DFT results

## orthorhombic SiO<sub>2</sub> (space group Ibam)
HSE06 results
cell parameter a: 5.017 angstrom
lattice parameter b: 10.91 angstrom
lattice parameter c: 8.952 angstrom

## fluorite-type PtIn<sub>2</sub>, Pt-site Ru (Ru<sub>Pt</sub>), sublattice concentration 1/8
r²SCAN results
cell parameter a: 6.397 angstrom
doped-site bond distance d<sub>avg</sub>, averaged over the 8 nearest neighbours: 2.733 angstrom
volumetric strain based on volume per atom: -0.312 %

## Hf2Ta2CN3 (space group P-3m1), Nb substituting for Ta, 1 in 8
r²SCAN results
cell parameter a: 3.079 angstrom
lattice parameter c: 10.91 angstrom
doped-site bond distance d<sub>avg</sub>, averaged over the 6 nearest neighbours: 2.249 angstrom
volumetric strain based on volume per atom: 0.094 %

## Sr2NH (space group R-3m)
r²SCAN results
cell parameter a: 3.806 angstrom
lattice parameter c: 18.93 angstrom
calculated density: 3.991 g/cc
average nearest-neighbor distance: 2.647 angstrom
minimum interatomic distance: 2.584 angstrom

## perovskite SrSnO<sub>3</sub> (space group Pnma), Sr-site Ba (Ba<sub>Sr</sub>), sublattice concentration 1/8
r²SCAN results
cell parameter a: 5.745 angstrom
lattice parameter b: 8.110 angstrom
lattice parameter c: 5.743 angstrom
doped-site bond distance d<sub>avg</sub>, averaged over the 8 nearest neighbours: 2.787 angstrom
volumetric strain based on volume per atom: 0.916 %

## monoclinic ordered Ge<sub>0.4</sub>Si<sub>0.6</sub> (space group C2/c)
HSE06 results
cell parameter a: 12.34 angstrom
lattice parameter b: 5.520 angstrom
lattice parameter c: 8.731 angstrom
calculated density: 3.622 g/cc
average nearest-neighbor distance: 2.369 angstrom
β (conventional cell): 135.0 degrees

## monoclinic Ba<sub>3</sub>Pd<sub>7</sub>In<sub>2</sub> intermetallic (space group C2/m)
PBEsol results
cell parameter a: 10.02 angstrom
lattice parameter b: 5.774 angstrom
lattice parameter c: 9.360 angstrom

## orthorhombic Ca<sub>3</sub>SiO (space group Imma), O-site S (S<sub>O</sub>), 8.33% S substitution
HSE06 results
cell parameter a: 6.698 angstrom
lattice parameter b: 9.486 angstrom
lattice parameter c: 6.744 angstrom
doped-site bond distance d<sub>avg</sub>, averaged over the 6 nearest neighbours: 2.581 angstrom
volumetric strain based on volume per atom: 2.888 %

## tetragonal ScHfPd<sub>6</sub> intermetallic (space group P4/mmm)
r²SCAN results
cell parameter a: 3.978 angstrom
lattice parameter c: 7.962 angstrom
calculated density: 11.36 g/cc
average nearest-neighbor distance: 2.801 angstrom
average distance between Pd and its 12 nearest neighbours: 2.813 angstrom

## paramelaconite (Cu<sub>4</sub>O<sub>3</sub>), Cu-site Ge (Ge<sub>Cu</sub>) (4-fold site), sublattice concentration 1/16
r²SCAN results
cell parameter a: 5.832 angstrom
lattice parameter c: 9.853 angstrom
doped-site bond distance d<sub>avg</sub>, averaged over the 4 nearest neighbours: 1.921 angstrom
volumetric strain based on volume per atom: 1.056 %

## tetragonal calcium ruthenium iron silicide (CaRuFeSi<sub>2</sub>) (space group I-4m2), Fe-site Ni (Ni<sub>Fe</sub>), sublattice concentration 1/5
r²SCAN results
cell parameter a: 3.968 angstrom
lattice parameter c: 10.28 angstrom
doped-site bond distance d<sub>avg</sub>, averaged over the 4 nearest neighbours: 2.321 angstrom
volumetric strain based on volume per atom: 0.748 %

## rhombohedral Ca<sub>2</sub>ZnTeO<sub>6</sub> (space group R3), Ca-site Sb (Sb<sub>Ca</sub>) (site 1 of 2), sublattice concentration 1/6
PBEsol results
cell parameter a: 5.578 angstrom
lattice parameter c: 13.78 angstrom
doped-site bond distance d<sub>avg</sub>, averaged over the 6 nearest neighbours: 2.315 angstrom
volumetric strain based on volume per atom: 3.603 %

## triclinic SnSi<sub>6</sub>C<sub>4</sub>Ge<sub>3</sub> (space group P1)
r²SCAN results
cell parameter a: 3.479 angstrom
lattice parameter b: 3.479 angstrom
lattice parameter c: 20.61 angstrom

## tetragonal hafnium titanium vanadium germanide (HfTiV<sub>2</sub>Ge<sub>2</sub>) (space group I4mm), Ti-site Mg (Mg<sub>Ti</sub>), sublattice concentration 1/5
r²SCAN results
cell parameter a: 3.672 angstrom
lattice parameter c: 14.16 angstrom
doped-site bond distance d<sub>avg</sub>, averaged over the 5 nearest neighbours: 2.745 angstrom
volumetric strain based on volume per atom: 0.988 %

## trigonal Mg<sub>3</sub>Y<sub>3</sub>RhCuZn (space group P3)
r²SCAN results
cell parameter a: 7.578 angstrom
lattice parameter c: 3.906 angstrom

## cubic palladium bismuth arsenide (PdBiAs) (space group P2<sub>1</sub>3)
r²SCAN results
cell parameter a: 6.405 angstrom
calculated density: 9.868 g/cc
average nearest-neighbor distance: 2.622 angstrom
minimum interatomic distance: 2.553 angstrom

## iron gallium sulfide (Fe<sub>2</sub>Ga<sub>2</sub>S<sub>5</sub>), Fe-site Al (Al<sub>Fe</sub>) in a sheet, sublattice concentration 1/8
r²SCAN results
remark: not the ground state
cell parameter a: 3.641 angstrom
out-of-plane distance between the outermost atoms: 11.84 angstrom
doped-site bond distance d<sub>avg</sub>, averaged over the 7 nearest neighbours: 2.525 angstrom
relative change in area per atom: 7.067 %

## ScVO4 (space group C2/c)
HSE06 results
cell parameter a: 4.837 angstrom
lattice parameter c: 10.64 angstrom

## rhombohedral VSb<sub>3</sub>Se<sub>8</sub> (space group R-3m)
r²SCAN+D3(BJ) results
cell parameter a: 7.587 angstrom
lattice parameter c: 18.48 angstrom
calculated density: 5.667 g/cc
average nearest-neighbor distance: 2.624 angstrom
mean interlayer distance: 6.161 angstrom

## tetragonal NiCuAl intermetallic (space group I4mm)
r²SCAN results
cell parameter a: 2.901 angstrom
lattice parameter c: 8.380 angstrom
calculated density: 7.029 g/cc
average nearest-neighbor distance: 2.454 angstrom
minimum interatomic distance: 2.432 angstrom

## trigonal VSnS<sub>3</sub>Te (space group P3m1)
r²SCAN+D3(BJ) results
cell parameter a: 3.585 angstrom
lattice parameter c: 12.28 angstrom

## orthorhombic Hf<sub>4</sub>Ir<sub>3</sub>Cu intermetallic (space group Pmm2), Cu-site Ni (Ni<sub>Cu</sub>), sublattice concentration 1/4
r²SCAN results
cell parameter a: 3.164 angstrom
lattice parameter b: 4.385 angstrom
lattice parameter c: 10.16 angstrom
doped-site bond distance d<sub>avg</sub>, averaged over the 11 nearest neighbours: 2.830 angstrom
volumetric strain based on volume per atom: -0.326 %

## tetragonal ScAg<sub>2</sub>In<sub>4</sub> intermetallic (space group P4/mmm), In-site Cd (Cd<sub>In</sub>), sublattice concentration 1/16
r²SCAN results
cell parameter a: 4.668 angstrom
lattice parameter c: 7.070 angstrom
doped-site bond distance d<sub>avg</sub>, averaged over the 11 nearest neighbours: 3.096 angstrom
volumetric strain based on volume per atom: -0.250 %

## monoclinic tantalum niobium molybdenum germanide (TaNb<sub>2</sub>MoGe<sub>8</sub>) (space group Pm)
r²SCAN results
cell parameter a: 6.465 angstrom
lattice parameter b: 3.477 angstrom
lattice parameter c: 8.878 angstrom

## rhombohedral indium gallium aluminum nitride (In<sub>2</sub>Ga<sub>3</sub>AlN<sub>6</sub>) (space group R3)
HSE06 results
cell parameter a: 5.694 angstrom
lattice parameter c: 15.97 angstrom

## orthorhombic tantalum indium lead carbide (Ta<sub>4</sub>InPbC<sub>2</sub>) (space group Amm2)
r²SCAN results
cell parameter a: 14.23 angstrom
lattice parameter b: 3.214 angstrom
lattice parameter c: 5.574 angstrom
calculated density: 13.94 g/cc
average nearest-neighbor distance: 2.398 angstrom
average distance between Pb and its 12 nearest neighbours: 3.137 angstrom

## cubic K<sub>2</sub>NaCoN<sub>6</sub>O<sub>12</sub> (space group Fm-3)
r²SCAN results
cell parameter a: 10.17 angstrom

## Co3Ga4 (space group R-3m), Ru substituting for Co (11-fold site), 1 in 12
PBEsol results
cell parameter a: 4.021 angstrom
lattice parameter c: 19.31 angstrom
doped-site bond distance d<sub>avg</sub>, averaged over the 11 nearest neighbours: 2.590 angstrom
volumetric strain based on volume per atom: 1.602 %

## tetragonal hafnium nickel boride (HfNi<sub>2</sub>B<sub>2</sub>) (space group I4/mmm)
r²SCAN results
cell parameter a: 3.406 angstrom
lattice parameter c: 8.702 angstrom

## K2N2Cl (space group C2/m)
r²SCAN results
cell parameter a: 7.505 angstrom
lattice parameter b: 4.230 angstrom
lattice parameter c: 8.010 angstrom
calculated density: 2.005 g/cc
average nearest-neighbor distance: 2.184 angstrom
β (conventional cell): 112.6 degrees

## trigonal Y<sub>3</sub>Pt<sub>2</sub>Au<sub>3</sub> intermetallic (space group P31m), Y-site Zr (Zr<sub>Y</sub>), sublattice concentration 1/9
PBEsol results
cell parameter a: 7.252 angstrom
lattice parameter c: 3.600 angstrom
doped-site bond distance d<sub>avg</sub>, averaged over the 10 nearest neighbours: 2.932 angstrom
volumetric strain based on volume per atom: -1.377 %

## orthorhombic Ag<sub>3</sub>PS<sub>4</sub> (space group Pmn2<sub>1</sub>), P-site Ir (Ir<sub>P</sub>), sublattice concentration 1/4
HSE06 results
cell parameter a: 7.819 angstrom
lattice parameter b: 6.890 angstrom
lattice parameter c: 6.599 angstrom
doped-site bond distance d<sub>avg</sub>, averaged over the 4 nearest neighbours: 2.201 angstrom
volumetric strain based on volume per atom: 1.036 %